crystal, symmetry, case, method, result, experimental value
AlN, Fm-3m, -, QSGW, calculated energy gap 7.27 eV, AlN (P63mc): band gap 6.28 eV
Nb3CrAl2C2, P3m1, -, rev-vdW-DF2, electronic density of states near the Fermi level (within about 0.4 eV) 0.498 states/eV per atom, -
chalcopyrite AlAgS2, -, "Sc replacing Ag (Sc_{Ag}), substituted fraction x = 1/8", mBEEF, net spin magnetic moment per cell 1.923 μ_B; maximum local spin moment 1.013 μ_B, -
ZnSnSbBi, R3m, "(11-20) surface, 6.8 Å film", r2SCAN+SOC, workfunction 4.67 eV, -
In2AsSb, P1, "neutral Sb vacancy (site 2 of 2), 32-atom cell, from the pure elements", PET-OMat-S (machine-learned potential), E_f 1.82 eV, -
Pb3SnSe4, Pmn21, -, HISS, calculated maximum gap around the Fermi energy 0.571 eV; calculated energy gap between occupied and unoccupied states 0.571 eV, -
Pt2LaB2C, "I4/mmm, No. 139", "P replacing C (P_{C}), substituted fraction x = 1/5", r²SCAN, electronic density of states near the Fermi level (within about 0.4 eV) 0.361 states/eV per atom, -
GaAl2As3, P63mc, "(10-10) surface, 6.9 Å film", r²SCAN, calculated energy gap 1.72 eV, -